1. amorphous In-Ga-Zn oxide (In:Ga:Zn = 5:1:3), Zn atom (bonded to 5 O at 1.96 to 2.35 Å), defect-free, quenched sample 2: r2SCAN with semicore states (remark: such values missed their lab check; a learned potential made the glass) nuclear quadrupole coupling constant C_Q of ⁶⁷Zn -13.8 MHz
2. a-InGaZnO4 model prepared by cooling at 3 K/ps, Zn atom (bonded to 4 O; 3.62 Å from the defect) at an O vacancy (charge 0; the missing O was bonded to 1 In, 1 Ga and 2 Zn; nearest metals Ga at 1.5 Å, Zn at 1.5 Å, In at 2.2 Å, Zn at 2.5 Å and Zn at 3.6 Å): r²SCAN (remark: such values missed their lab check; a learned potential made the glass) nuclear quadrupole coupling constant C_Q of ⁶⁷Zn 30.8 MHz, electric field gradient asymmetry parameter 0.59
3. a-InZnO (In:Zn = 1:3), Zn atom (bonded to 4 O; 3.56 Å from the defect) at an O vacancy (charge +2; the missing O was bonded to 1 In and 3 Zn; nearest metals In at 2.1 Å, Zn at 2.3 Å, Zn at 2.7 Å, Zn at 3.1 Å and Zn at 3.2 Å): r²SCAN (remark: such values missed their lab check; a learned potential made the glass) nuclear quadrupole coupling constant C_Q of ⁶⁷Zn 10.9 MHz, electric field gradient asymmetry parameter 0.81
4. a-GaZnO (Ga:Zn = 1:2), Zn atom (bonded to 4 O at 1.89 to 2.05 Å) (the higher in coupling of 2 such), quenched structure 1, no defects: HSE06 on r2SCAN geometries (remark: such values missed their lab check; a learned potential made the glass; the sign means little, as η is near 1) nuclear quadrupole coupling constant C_Q of ⁶⁷Zn -28.0 MHz
5. a-InGaZnO (In:Ga:Zn = 1:4:1), Zn atom (bonded to 4 O; 3.54 Å from the defect) at interstitial H (charge -1; as a hydroxyl; nearest metals Ga at 2.4 Å, Zn at 2.6 Å, In at 2.8 Å, In at 2.9 Å and Ga at 3.2 Å): HSE06 on r2SCAN geometries (remark: such values missed their lab check; a learned potential made the glass; metals trap two of the electrons, and in HSE06 such forms are almost never as stable as charge +1) nuclear quadrupole coupling constant C_Q of ⁶⁷Zn 22.4 MHz
6. a-InGaZnO (In:Ga:Zn = 1:2:1), Zn atom (bonded to 4 O; 3.90 Å from the defect) (the lower in coupling of 2 such) at an O vacancy (charge +2; the missing O was bonded to 1 In, 2 Ga and 1 Zn; nearest metals Ga at 2.4 Å, Zn at 2.5 Å, In at 2.5 Å, Ga at 2.8 Å and Ga at 3.6 Å): r²SCAN (remark: such values missed their lab check; a learned potential made the glass) nuclear quadrupole coupling constant C_Q of ⁶⁷Zn -14.9 MHz, electric field gradient asymmetry parameter 0.31
7. a-InGaZnO (In:Ga:Zn = 2:1:1), Zn atom (bonded to 3 O; 2.84 Å from the defect) at interstitial H (charge +1; as a hydroxyl; nearest metals In at 2.6 Å, In at 2.7 Å, In at 2.7 Å, Zn at 2.8 Å and Ga at 3.2 Å): HSE06 on r2SCAN geometries (remark: such values missed their lab check; a learned potential made the glass) nuclear quadrupole coupling constant C_Q of ⁶⁷Zn 61.2 MHz
8. a-InZnO (In:Zn = 2:1), Zn atom (with a share of the trapped electrons; neighbours O at 1.98, 2.00 and 2.09 Å; nearest metal In at 2.58 Å; 1.82 Å from the defect) at an O vacancy (charge 0; the missing O was bonded to 3 In and 1 Zn; nearest metals In at 1.7 Å, Zn at 1.8 Å, In at 2.2 Å, In at 3.0 Å and In at 3.3 Å): LAK on r2SCAN geometries (remark: such values missed their lab check; a learned potential made the glass; it may ionize in a larger cell) nuclear quadrupole coupling constant C_Q of ⁶⁷Zn -21.3 MHz, electric field gradient asymmetry parameter 0.04